When tetragonal MoSi2(110) ∥ wurtzite AlN(000-1) (N-terminated) coincidence interface with C on an Si site (Γ = 1/0.71 atoms/nm², 4:9 interface supercell, twisted by 0.1°, AlN lattice strained -2.8% and -3.1%) is calculated with RPBE (remark: not checked against measurements; an idealized interface, with no sites tried inside the AlN; the solute relaxes over 1 Å off that site), the impurity segregation energy at the most favourable site with respect to a substitutional lattice site in bulk MoSi2 (negative = exothermic) is -1.39 eV.
When the gas-phase dissociation InCl2(iPr-amd) → InCl2 + iPr-amd (iPr-amd: N,N'-diisopropylacetamidinato) is calculated with r2SCAN-D4//ωB97X-D3(BJ) (remark: not checked against measurements), the ΔE_diss(0 K) is 3.42 eV.